DFT-r2SCAN gives CuSe [P63mc] a perceptual lightness L* of 83, an a* of 13, a CIE 1976 b* coordinate of 57 and a metric chroma C*<sub>ab</sub> of 58.

DFT-r2SCAN gives ZnPt<sub>7</sub>Ca<sub>2</sub>P<sub>3</sub> [I-4m2] an orbital-resolved DOS at E<sub>F</sub> for Ca 3d (eV⁻¹ per Ca atom) of 0.14, an orbital-resolved DOS at E<sub>F</sub> for Pt 5d (eV⁻¹ per Pt atom) of 0.25, an orbital-resolved DOS at E<sub>F</sub> for Zn 3d (eV⁻¹ per Zn atom) of 0.005 and an orbital-resolved DOS at E<sub>F</sub> for P 3p (eV⁻¹ per P atom) of 0.33.

r2SCAN+rVV10 gives Nb<sub>2</sub>Se<sub>2</sub>IBr [Imm2] a mean Bader effective charge Q<sub>B</sub> of Nb of 1.34 e, a mean Bader effective charge Q<sub>B</sub> of Se of -0.78 e, a mean Bader effective charge Q<sub>B</sub> of I of -0.49 e and a mean Bader effective charge Q<sub>B</sub> of Br of -0.62 e.

DFT-HSE06 gives Ti<sub>12</sub>Bi<sub>15</sub>BaO<sub>48</sub> [P1] a calculated bandgap energy of 0.82 eV.

DFT-r2SCAN predicts that Gd3TaO7 [Pnma] has an E<sub>f</sub> of -3.62 eV per atom.

DFT-r2SCAN gives Pd6Au5As [Immm] a mean imaginary part of the interband dielectric function from 800 to 2500 nm of 42.

DFT-r2SCAN predicts that ScLu<sub>15</sub>O<sub>24</sub> [C2] has an energy above the convex hull of 4 meV/atom, a cohesive energy of 7.28 eV per atom and a D<sub>calc</sub> of 9.21 g cm⁻³.

r2SCAN+U predicts that SrCaMnTiO6 [P21] has a mean atoms-in-molecules (AIM) basin volume for Sr of 14.8 Å^3, a mean atoms-in-molecules (AIM) basin volume for Ca of 11.4 Å^3, a mean atoms-in-molecules (AIM) basin volume for Mn of 6.5 Å^3, a mean atoms-in-molecules (AIM) basin volume for Ti of 6.7 Å^3 and a mean atoms-in-molecules (AIM) basin volume for O of 12.0 Å^3.

DFT-r2SCAN gives Al<sub>8</sub>LaCa<sub>3</sub> [P3m1] a real part of the dielectric constant at a wavelength of 633 nm of -5.3 and a dielectric loss factor ε″ at 633 nm wavelength of 22.

DFT-r2SCAN gives PdTiHf<sub>4</sub> [P4/mmm] a Hf 5d orbital occupancy per atom of 3.1, an occupied Hf 5d band center relative to the Fermi level of -1.64 eV, a Ti 3d orbital occupancy per atom of 2.8, an occupied Ti 3d band center relative to the Fermi level of -1.14 eV, a Pd 4d orbital occupancy per atom of 9.2 and an occupied Pd 4d band center relative to the Fermi level of -4.00 eV.

r2SCAN+rVV10 predicts that PuI<sub>2</sub>Cl [Immm] has an electron effective mass along b of 3.1 m0 and an electron effective mass along a of 7.0 m0.

DFT-r2SCAN gives AlPt<sub>2</sub>Sr [R-3m] a calculated SOC-corrected band gap of 0.00 eV.